DFT results

cubic Sc2O3 (Ia-3), Cl on O's site | r²SCAN | minimum Cl–Sc interatomic distance in charge state 0 2.36 Å | off-centre displacement of the Cl atom at charge 0 0.29 Å | minimum Cl–Sc interatomic distance in charge state -1 2.37 Å | off-centre displacement of the Cl atom at charge -1 0.28 Å